First-principles data

crystal & space group & case & functional & δ(Ir) relative to metallic Ir [mm/s] \\
\hline
Ir₂Al₉ & P2₁/c & 193Ir Mössbauer spectrum & r²SCAN & 0.70 \\